Computed values

an O vacancy with added 2 H near the interface of amorphous SiO2 on amorphous InGaZnO4, 1.3 Å into the amorphous InGaZnO4 from interface 1 by HISS (remark: one site in one model; a lower structure may be missing; the passivant doesn't stay bonded at the defect; includes a wider rearrangement of the stack; an unsure charge correction; not checked against measurements) => total binding energy with respect to 2 isolated H atoms (positive = stable), Fermi level at the a-InGaZnO4 valence band edge 11.71 eV, E_b relative to 2 free H atoms (positive if bound), E_F at midgap of a-InGaZnO4 8.16 eV